DFT results

compound & system & functional & remark & E$_{mix}$ (reference: InGaS$_2$ and InGaSe$_2$ sheets of the same type) [meV per atom] \\
\hline
ordered In$_{0.5}$Ga$_{0.5}$Se$_{0.5}$S$_{0.5}$ & 2D sheet & PBEsol+D3 & doubtful: it includes the strain energy of another functional's geometry & 3.269 \\